{"formula": "[Ru(C2H3N3)(OH)(H2O)4]2+ cation in aqueous media", "case": "octahedral, doublet, ligand bound by 1 ring N, protonated at ring N; ligand, in any protonation state: 1,2,3-triazole", "xc": "B3LYP-D4/C-PCM with no outer waters", "ruthenium–ring nitrogen bond length [Å]": 2.022, "d(Ru–OH) [Å]": 1.912, "shortest ruthenium–water bond length [Å]": 2.062, "length of the longest ruthenium–water bond [Å]": 2.143}
{"formula": "[Ru(C3H4N2)2(H2O)4]3+ (solvent: water)", "case": "octahedral, doublet, ligand bound by 2 ring N, protonated at ring N ×2; ligand, in any protonation state: imidazole", "xc": "B3LYP-D4/C-PCM with no outer waters", "ruthenium–ring nitrogen bond length [Å]": 2.006, "shortest ruthenium–water bond length [Å]": 2.092, "length of the longest ruthenium–water bond [Å]": 2.103}